DFT results

1. (010)-oriented TiWNi$_{2}$Si$_{2}$ surface (space group P2$_{1}$/m, No. 11), 9.0 Å thick film: OFR2 density of states within about 0.2 eV of the Fermi level 0.699 states/eV per atom
2. GeBi2Te4 (space group R-3m), Re substituting for Bi, 1 in 8: r2SCAN calculated gap between filled and empty levels 0.000 eV
3. (010)-oriented LuSeO$_{3}$F surface (space group P2$_{1}$/m, No. 11), 13.8 Å thick film: r2SCAN+rVV10 ionization potential 7.0 eV
4. InGa$_{5}$P$_{2}$As$_{4}$ (space group Pmm2, No. 25), $\mathrm{Cd_{Ga}}$ (site 1 of 5), on 1 of 10 sublattice sites: HSE06 calculated widest gap near the Fermi level 1.145 eV, calculated gap between filled and empty levels 0.000 eV
5. ZrPt$_{2}$S$_{2}$Se$_{4}$ (space group Cm, No. 8), 2D sheet, 4-layer-thick film: r2SCAN+D3(BJ) (remark: doubtful) ionization potential 5.8 eV
6. Fe$_{5}$Co$_{7}$Pt$_{2}$ (space group C2/m, No. 12), $\mathrm{Fe_{Co}}^{×}$ (next to 6 Co, 7 Fe and 1 Pt), simulation box of 28 atoms: HSE06 density of states within about 0.4 eV of the Fermi level 0.352 states/eV per atom, spin polarisation near the Fermi level -36.53 %, net spin moment of the cell 60.98 μB, largest spin moment on one atom 3.328 μB
7. (100)-oriented orthorhombic tungsten diphosphide surface, 7.9 Å thick film: PBEsol work function 4.8 eV
8. AlSnO$_{3}$ (space group P$\bar{3}$1m, No. 162): MACE-MPA-0+D3(BJ) (machine-learned potential) (remark: without LO-TO splitting) highest zone-center phonon frequency 681 cm⁻¹
9. FeNi5Ga2 (space group I4/mmm), (100) surface, 7.3 Å film: PBEsol mean distance to the nearest neighbour 2.382 Å, distance between the film's outermost nuclei 6.157 Å, shortest distance between two atoms 2.339 Å
10. TlSe-type InGaTe$_{2}$, $\mathrm{Fe_{Ga}}$, on 1 of 8 sublattice sites: r2SCAN lattice constant a 8.526 Å, lattice constant c 6.766 Å, change in volume per atom -0.702 %
11. TiTa$_{3}$Nb$_{2}$C$_{3}$ (space group P3m1, No. 156), $\mathrm{V_{Ti}}^{×}$, 36-atom cell, chemical potentials of the pure elements: optB88-vdW (remark: doubtful: it includes the strain energy of another functional's geometry) formation energy 5.0 eV
12. CoPt2Cu (space group R-3m): PBEsol volume 13 Å³ per atom